Calculated properties

Crystal & Symmetry & System & Functional & Remark & Average DOS within approximately ±0.4 eV of the Fermi level [states/eV per atom] \\
\hline
AuInSn & F-43m & Zn_In, 1 in 8 & SG4 & doubtful & 0.331 \\
PtAu5Ag4 & P4/mmm & - & r2SCAN & doubtful & 0.347 \\
Sc2C & P-3m1 & Ge substituting for C, 25% Ge & r²SCAN+D3(BJ) & - & 0.814 \\
IrNi2CuAl4 & Pmm2 & Au_Ni (site 2 of 4), 25% Au & MN12-L & - & 0.277 \\